compound; symmetry; system; functional; remark; result; experimental value
Pb2HfTiO6; P4mm; -; SevenNet-0 (machine-learned potential); -; frequency of the lowest Γ-point optical mode (negative values denote imaginary frequencies) 35.86 1/cm; -
NbW; Cmmm, orthorhombic; +1.5% uniaxial strain along [010]; DFT-PBEsol; -; "a 3.194 angstrom; length of lattice vector b 4.583 angstrom; unit-cell parameter c 4.507 angstrom; ρ 13.93 g/cc; average nearest-neighbor distance ⟨d_NN⟩ 2.762 angstrom; minimum first-shell coordination distance d_min of W 2.762 angstrom"; -
Cd₃Mg₃SSe₅; P3m1, trigonal; -; PBE+D3; -; volume 26.7 Å3/atom; -
ordered Sc₀.₅Al₀.₅N; P3m1, trigonal; -; DFT-PBE; -; "elastic constant C33 216.8 GPa; elastic constant C44 62.46 GPa; ν_H 0.318; longitudinal sound velocity v_l (polycrystalline) 8.661 km s⁻¹; polycrystalline shear wave velocity 4.476 km s⁻¹; Debye temperature derived from elastic moduli 641.7 K"; -
Ge₃Hf₃N₈; Cc, monoclinic; -; SevenNet-0 (machine-learned potential); -; volume 14.7 Å3/atom; -
Hf₂Zr₃MoN₆; Cm, monoclinic; -; DFT-PBEsol; -; average DOS within approximately ±0.4 eV of the Fermi level 0.361 states/eV per atom; -
HgCdZnTe₃; P3m1, trigonal; -; SevenNet-0+D3(BJ) (machine-learned potential); -; volume 32.5 Å3/atom; -
AlB₅P₆; Cm, monoclinic; -; DFT-PBE; -; theoretical minimum direct energy gap 1.421 eV; -
In₃Ga₂AlP₆; P3m1, trigonal; -; DFT-PBEsol; doubtful; static ε_r 12.8; -
CaCuHfO₄; I4mm, tetragonal; -; DFT-PBEsol; -; volume 11.4 Å3/atom; -
ZrO₂; Pca2₁, orthorhombic; -; HSE06@PBE; -; theoretical band-gap energy 5.93 eV; ZrO2 (phase not stated): band gap 5.8 eV (indirect)
VSi; Pnma; -; PBE+D2; doubtful: it includes the strain energy of another functional's geometry; E − E(Cmmm) -138.9 meV/atom; -
Zr₂Mo₅CrN₈; P2/m, monoclinic; +1.2% biaxial strain in the (001) plane; PET-OMat-S (machine-learned potential); -; volume 10.6 Å3/atom; -
ordered Na₀.₇₅Li₀.₂₅S; P3̄m1, trigonal; -1.2% biaxial strain in the (0001) plane; DFT-PBEsol; -; theoretical band-gap energy 1.21 eV; -
β-pyrochlore CsOs₂O₆; -; at 12 GPa; MACE-MPA-0 (machine-learned potential); -; volume 13.9 Å3/atom; -
NaAgO; I4/mmm, tetragonal; started as I4/mmm; DFT-PBE; -; ΔE_f -0.84 eV/atom; -
ZnPbS₂; P4mm, tetragonal; -; DFT-PBE; -; average DOS within approximately ±0.2 eV of the Fermi level 0.131 states/eV per atom; -
VCuI₂F; C2/m, monoclinic; at 1.5 GPa; DFT-PBEsol; -; "a 7.883 angstrom; length of lattice vector b 7.426 angstrom; unit-cell parameter c 7.597 angstrom; ρ 5.937 g/cc; average nearest-neighbor distance ⟨d_NN⟩ 2.391 angstrom; minimum first-shell coordination distance d_min of V 1.971 angstrom"; -
ordered Hf₁.₅Zr₀.₅N; Cc, monoclinic; -; SevenNet-l3i5 (machine-learned potential); -; ΔE_f -1.27 eV/atom; -
Ti₂Ge; Fd3̄m, cubic; -; PET-OMAD-S (machine-learned potential); -; ΔE_f -0.05 eV/atom; -
ordered Ge₀.₁₂₅Si₀.₈₇₅; P4̄m2, tetragonal; -; PET-MAD-S 1.6 (machine-learned potential); -; frequency of the lowest Γ-point optical mode (negative values denote imaginary frequencies) 108.6 1/cm; -
HfZr2TiO8; I-42m; -2% biaxial strain in the (110) plane; DFT-PBEsol; -; "strain energy 4.256 meV/atom; mean biaxial stress (tension positive) -3.582 GPa"; -
Mg3CdZn4O8; Pm; -; DFT-PBE; -; directionally averaged hole effective mass (harmonic mean) 0.797 m_e; -
HfTaWN3; Imm2; -; DFT-PBE; doubtful: it includes the strain energy of another functional's geometry; ΔE_f -0.79 eV/atom; -